When a short-circuited metal-insulator-metal stack (metal: Pt(111), insulator: wurtzite Al0.67Sc0.33N(0001)) (8 cation planes thick, ordered alloy with zigzag chains of the rarer cation, fcc Pt strained to fit the film, abrupt single-domain model, with Ru in place of the metal of the electrode's first plane at its top interface, at the top electrode) is calculated with RPBE on r2SCAN+rVV10 geometries (remark: the same calculation in r2SCAN+rVV10 missed its lab check; an electrode reconstructed; includes any change in the interface's bonding), the switching-induced shift of the electron injection barrier (P away from minus toward the electrode) is -0.20 eV.
When a capacitor at V = 0 (film: wurtzite Al0.67Sc0.33N (0001), both electrodes: TiN (111) with Ti termination) (8 cation planes thick, ordered alloy with zigzag chains of the rarer cation, rock-salt TiN strained to fit the film, single domain, with Mg in place of all the outermost cations at its top interface, at the top electrode) is calculated with PBEsol with a finer k-mesh on r2SCAN+rVV10 geometries (remark: the same calculation in r2SCAN+rVV10 missed its lab check; the electrode is strained by up to 5.6%; an interface reacted; includes any change in the interface's bonding), the switching-induced shift of the electron injection barrier (P away from minus toward the electrode) is 0.45 eV.
We ran RPBE on r2SCAN+rVV10 geometries on (001)-oriented polar orthorhombic ZrO2 (space group Pca2_1) between short-circuited (110)-oriented tungsten electrodes (8 cation planes thick, bcc W strained to fit the film, abrupt single-domain model, polarization counted from cubic fluorite, with 1/2 O removed and 1/2 F added for each outermost cation at its top interface, at the top electrode) (remark: the same calculation in r2SCAN+rVV10 missed its lab check; includes any change in the interface's bonding) and found that its switching-induced shift of the electron injection barrier (P away from minus toward the electrode) is -0.14 eV.
When a shorted capacitor of polar (Pca21) Hf0.5Zr0.5O2 (001) between Ta-ended TaN(111) electrodes (10 cation planes thick, ordered alloy, rock-salt TaN strained to fit the film, abrupt single-domain model, polarization counted from cubic fluorite) is calculated with spin-polarized r2SCAN+rVV10 on geometries relaxed without spin (remark: the same calculation in r2SCAN+rVV10 missed its lab check; an electrode reconstructed; includes any change in the interface's bonding), the switching-induced shift of the electron injection barrier (P away from minus toward the electrode) is -0.77 eV.
When a shorted capacitor of polar (Pca21) ZrO2 (111) between Ru(0001) electrodes (6 cation planes thick, hcp Ru strained to fit the film, abrupt single-domain model, polarization counted from cubic fluorite, with 1/2 H added for each outermost cation at its top interface, at the bottom electrode) is calculated with PBEsol with a finer k-mesh on r2SCAN+rVV10 geometries (remark: the same calculation in r2SCAN+rVV10 missed its lab check; includes any change in the interface's bonding), the switching-induced shift of the electron injection barrier (P away from minus toward the electrode) is -0.19 eV.
When a short-circuited metal-insulator-metal stack (metal: Nb(111), insulator: wurtzite AlN(0001)) (MFM stack with abrupt interfaces, single-domain FE of 8 cation layers, BCC niobium strained to the FE lattice) is calculated with r2SCAN+rVV10 (remark: this method missed its lab check; an electrode reconstructed; includes any change in the interface's bonding), the switching-induced shift of the electron injection barrier (P away from minus toward the electrode) is -0.22 eV and the λ_eff is -0.007 Å.
We ran r2SCAN+rVV10 on a shorted capacitor of wurtzite Zn0.67Mg0.33O (0001) between N-ended WN(0001) electrodes (8 cation planes thick, ordered alloy with zigzag chains of the rarer cation, NiAs-type WN strained to fit the film, abrupt single-domain model) (remark: this method missed its lab check; an electrode reconstructed; carriers spilled into the film in r2SCAN+rVV10, so barriers and fields reflect a pinned band edge, not the interface; includes any change in the interface's bonding) and found that its switching-induced shift of the electron injection barrier (P away from minus toward the electrode) is 0.52 eV and its λ_eff is 0.029 Å.
We ran PBEsol on r2SCAN+rVV10 geometries on a shorted metal-ferroelectric-metal structure of Pca2_1 HfO2(001) with Zr-terminated ZrB2(0001) as top and bottom electrodes (single-domain film of 8 cation layers, sharp interfaces, ZrB2 (AlB2 structure) strained to the film lattice, P relative to cubic fluorite) (remark: the same calculation in r2SCAN+rVV10 missed its lab check; includes any change in the interface's bonding) and found that its switching-induced shift of the electron injection barrier (P away from minus toward the electrode) is 0.61 eV.
When (001)-oriented polar orthorhombic Hf0.5Zr0.5O2 (space group Pca2_1) between short-circuited (110)-oriented tungsten electrodes (8 cation planes thick, ordered alloy, bcc W strained to fit the film, abrupt single-domain model, polarization counted from cubic fluorite, with Nb in place of all the outermost cations and 1/2 O added for each outermost cation at its top interface, at the top electrode) is calculated with r2SCAN+rVV10 (remark: this method missed its lab check; includes any change in the interface's bonding), the switching-induced shift of the electron injection barrier (P away from minus toward the electrode) is 0.08 eV and the λ_eff is 0.006 Å.
When a shorted capacitor of polar (Pca21) ZrO2 (001) between Cr(110) electrodes (8 cation planes thick, bcc Cr strained to fit the film, abrupt single-domain model, polarization counted from cubic fluorite) is calculated with RPBE on r2SCAN+rVV10 geometries (remark: the same calculation in r2SCAN+rVV10 missed its lab check; includes any change in the interface's bonding), the switching-induced shift of the electron injection barrier (P away from minus toward the electrode) is 0.14 eV.
When a capacitor at V = 0 (film: wurtzite Al0.86Sc0.14N (0001), both electrodes: TaN (111) with Ta termination) (monodomain ordered-alloy ferroelectric (zigzag minority-cation chains) 8 cation layers thick, B1 TaN constrained to its in-plane lattice, abrupt interfaces) is calculated with r2SCAN+rVV10 (remark: this method missed its lab check; an electrode reconstructed; includes any change in the interface's bonding), the switching-induced shift of the electron injection barrier (P away from minus toward the electrode) is -0.18 eV and the λ_eff is -0.006 Å.
We ran PBEsol with a finer k-mesh on r2SCAN+rVV10 geometries on (001)-oriented polar orthorhombic ZrO2 (space group Pca2_1) between short-circuited (110)-oriented molybdenum electrodes (8 cation planes thick, bcc Mo strained to fit the film, abrupt single-domain model, polarization counted from cubic fluorite, with 1/2 H added for each outermost cation at its top interface, at the top electrode) (remark: the same calculation in r2SCAN+rVV10 missed its lab check; includes any change in the interface's bonding) and found that its switching-induced shift of the electron injection barrier (P away from minus toward the electrode) is 0.20 eV.